First-principles data

With r2SCAN molecular dynamics, we obtain for one impact of a neutral 6.8 eV Xe atom on bare (111) face of Pt (approach at 30° from perpendicular, extrapolated incoming path passing two first-layer Pt atoms at 1.27 and 1.59 Å, target temperature 0 K, depth increasing inward from the highest host atom) (remark: one trajectory, not a mean) an instantaneous penetration depth of the projectile at 1.3 fs of -4.32 angstrom, an instantaneous penetration depth of the projectile at 24 fs of -3.69 angstrom, an instantaneous penetration depth of the projectile at 44.4 fs of -3.13 angstrom, an instantaneous penetration depth of the projectile at 65 fs of -2.57 angstrom, an instantaneous penetration depth of the projectile at 86.9 fs of -2.03 angstrom and an instantaneous penetration depth of the projectile at 103.1 fs of -1.76 angstrom.
Calculations on one impact of a neutral 5 eV H atom on bare silicon (100) with p(2×2) dimer buckling (0° off normal, aimed 0.1 Å from the uppermost Si, initial line of flight 0.10 Å from top Si and 1.82 Å from Si at depth 1.4 Å, T_sub = 0 K, depth w.r.t. the uppermost host atom (+ below, − above)) with r2SCAN molecular dynamics (remark: one trajectory, not a mean) yield an instantaneous penetration depth of the projectile at 10.5 fs of -1.90 angstrom, an instantaneous penetration depth of the projectile at 12.5 fs of -2.51 angstrom and an instantaneous penetration depth of the projectile at 14.7 fs of -3.13 angstrom.